Calculations on sulfur on the Ru sublattice at the Σ3 (111)[1-10] symmetric tilt grain boundary in RuAl with the CsCl structure (solute coverage of 1.62 nm⁻²) with DFT (r2SCAN) yield a shortest S-Ru distance of 2.28 Å, a shortest S-Al distance of 2.52 Å, a Bader charge of the S solute of -1.22 e and an expansion normal to the boundary, relative to the clean one of 0.01 Å.